NdAlO3 (10-14) (R-3c)/BiAlO3 (11-20) (R3c) by r2SCAN+rVV10 with HSE06 band edges (remark: 4f levels left out) => valence offset (film less substrate) -0.350 eV, conduction offset (film less substrate) 1.65 eV
Fm-3m NaCl(100) on Pnma GeSe(100) by r2SCAN+rVV10 with HSE06 band edges => valence offset (film less substrate) -2.64 eV, conduction offset (film less substrate) 2.71 eV
Pm-3m KMgF3(110) on P3121 BaZnO2(01-12) by r2SCAN+rVV10 with HSE06 band edges => valence offset (film less substrate) -3.89 eV, conduction offset (film less substrate) 1.92 eV
Fm-3m LiF(100) on I4/mcm KN3(001), fit 2 by r2SCAN+rVV10 with HSE06 band edges => valence offset (film less substrate) -2.28 eV, conduction offset (film less substrate) 4.05 eV
PbF4 (001) (I4/mmm)/CdS (100) (F-43m) by r2SCAN+rVV10 with HSE06 band edges => valence offset (film less substrate) -3.31 eV, conduction offset (film less substrate) -1.66 eV
KMgF3 (100) (Pm-3m)/Y2Si2O7 (110) (C2/m) by r2SCAN+rVV10 with HSE06 band edges => valence offset (film less substrate) -2.21 eV, conduction offset (film less substrate) 0.972 eV
SrTiO3 (100) (Pm-3m)/Sr3Ti2O7 (001) (I4/mmm) by r2SCAN+rVV10 with HSE06 band edges => valence offset (film less substrate) 0.215 eV, conduction offset (film less substrate) 0.0980 eV
LuPO4 (100) (I4_1/amd)/YPO4 (100) (I4_1/amd) by r2SCAN+rVV10 with HSE06 band edges => valence offset (film less substrate) 0.222 eV, conduction offset (film less substrate) 0.641 eV